DFT results

crystal	symmetry	system	functional	remark	result	experimental value
PbBiTe3	P-31m	on the lattice of GeBiTe3	mTASK	-	calculated bandgap energy 0.00 eV	-
NbSnSi6C4Ge4	Amm2	-	rSCAN	-	DOS within ~0.4 eV of EF 0.337 states/eV per atom	-
CsAgO2	Pmmm	-	MACE-MPA-0 (machine-learned potential)	-	shear modulus (VRH average) 15.72 GPa; isotropic Young's modulus in the Voigt–Reuss–Hill (VRH) scheme 41.33 GPa; ν (Hill average) 0.314; aggregate compressional wave velocity VP 3.235 km/s; polycrystalline shear wave velocity 1.684 km/s; θD^el 205.2 K	-
C15 ZrMo₂	-	-	DFT-r2SCAN	-	crystal density 8.567 g/cm^3; mean nearest-neighbour distance 2.842 Å; lattice parameter a 7.600 Å; mean distance between the molybdenum site and the 6 closest atoms 2.687 Å	density 8605 kg/m³ (C15 Laves, polycrystal, X-ray density), a = 7.596 Å (C15)
FeGa₂Al₆	P-62m	-	DFT-r2SCAN	-	elastic stiffness coefficient c13 63.08 GPa; elastic stiffness coefficient c33 102.4 GPa; elastic stiffness coefficient c44 44.17 GPa; maximum spin magnetic moment on a single atom 0.808 μB; ν (Hill average) 0.287; aggregate compressional wave velocity VP 5.893 km/s	-
RuIr	P-3m1	-	DFT-r2SCAN	-	lattice parameter a 2.724 Å; c lattice constant 8.679 Å; crystal density 17.47 g/cm^3; mean nearest-neighbour distance 2.641 Å; shortest center-to-vertex distance in the Ir coordination polyhedron 2.675 Å; longest Ir–neighbour distance in the first coordination sphere 2.764 Å	-
Au₂CdSiSeTe₃	P1	-	vdW-DF-cx	doubtful: it includes the strain energy of another functional's geometry	E_form 0.09 eV per atom	-
NaGaCl3Br	Cm	-	GW (G0W0@HSE06)	-	calculated minimum vertical band gap 7.292 eV	-